Calculated properties

With DFT-PBEsol, we obtain for Al-site Si in beta-cobalt aluminide (1 in 16) a ΔE_sub of -0.13 eV.